First-principles data

At the r²SCAN level, BaLu2O4 (space group Cmcm, No. 63) shows a density of 8.72 g/cm³, an energy above competing phases of 45 meV/atom and a cohesive energy of 6.68 eV/atom.

According to r²SCAN, half-Heusler MgPdSb (space group F-43m, No. 216) has a density of 6.73 g/cm³, an energy above competing phases of -52 meV/atom, a cohesive energy of 3.45 eV/atom and a states at Fermi level of 0.40 per eV per atom.

At the r2SCAN+rVV10 level, ordered Mg0.5Hg0.25Zn0.25Se (space group I-42m, No. 121) shows a density of 5.09 g/cm³, an energy above competing phases of 26 meV/atom and a cohesive energy of 3.08 eV/atom.

At the r²SCAN level, TiCuSiAs (space group P4/nmm, No. 129) shows a density of 6.11 g/cm³, an energy above competing phases of 47 meV/atom, a cohesive energy of 4.54 eV/atom and a states at Fermi level of 0.24 per eV per atom.